Calculated properties

[r2SCAN] AlIrMnNb (F-43m, no. 216): E_form = -0.5 eV per atom
[LDA] ReSe4Sn (C2/m, no. 12) (remark: doubtful: it includes the strain energy of another functional's geometry): E_form = -0.1 eV per atom
[LDA] HfS5Te3V3 (P3m1, no. 156) (remark: doubtful: it includes the strain energy of another functional's geometry): E_form = -0.9 eV per atom
[PBEsol] Li2CaAsP (Fmm2), Fmm2 order (remark: doubtful: it relaxed to a cell whose proportions differ from the given one's by over 8%): E_form = -0.8 eV per atom
[MACE-MPA-0 (machine-learned potential)] CrNi6Sb (P4/mmm): E_form = 0.0 eV per atom
[MACE-MPA-0 (machine-learned potential)] O6Pb3Sc2 (I4/mmm, no. 139): E_form = -2.2 eV per atom
[r2SCAN] HfMoSi4Zr2 (Pmmm, no. 47): E_form = -0.4 eV per atom
[vdW-DF-C09] BiCu3In2 (Amm2, no. 38): E_form = 0.2 eV per atom
[HSE06] Bi2SbSc6Te3 (C2/m, no. 12) (remark: doubtful: it includes the strain energy of another functional's geometry): E_form = -1.1 eV per atom
[RPA@r²SCAN] LaNiGe (P63/mmc) (remark: doubtful: it includes the strain energy of another functional's geometry): E_form = -0.7 eV per atom
[PBEsol] Ac2BrIO8Y4 (I4/mmm, no. 139): E_form = -3.3 eV per atom
[MACE-MPA-0 (machine-learned potential)] Nb2Ru (P-3m1, no. 164): E_form = -0.2 eV per atom